Simulation summary

Within rVV10, SnBr2 [C2/m] is found to have a V/N of 32 A^3/atom. ZnCoMn<sub>2</sub> [No. 99] (+0.75% isotropic strain within the (100) plane) was studied in LDA, where its calculated band gap E<sub>g</sub> equals 0.0 eV. Within HISS, Al<sub>6</sub>P<sub>2</sub>As<sub>3</sub>Sb [No. 156] is found to have a calculated E<sub>g</sub> (direct) of 1.522 eV. AgAuCs<sub>4</sub>As<sub>2</sub> [No. 12] was studied in PET-MAD-S 1.6 (machine-learned potential), where its formation energy from the elements equals -0.6 eV per atom. Ga<sub>2</sub>AlPBi<sub>2</sub> [No. 44] was studied in OFR2 (remark: doubtful: it includes the strain energy of another functional's geometry), where its formation energy from the elements equals -0.1 eV per atom. In<sub>2</sub>ScSbTe<sub>6</sub> [No. 6] was studied in r2SCAN (remark: doubtful), where its reciprocal of the direction-averaged inverse hole effective mass equals 0.270 m_0. MgCd2STe2 [P3m1] was studied in PBEsol+SOC, where its electron effective mass equals 0.10 m_0. Zn<sub>2</sub>RbBO<sub>3</sub>Cl<sub>2</sub> [No. 155] was studied in SevenNet-0 (machine-learned potential) (remark: without LO-TO splitting), where its highest Γ-point phonon frequency equals 1211 cm-1.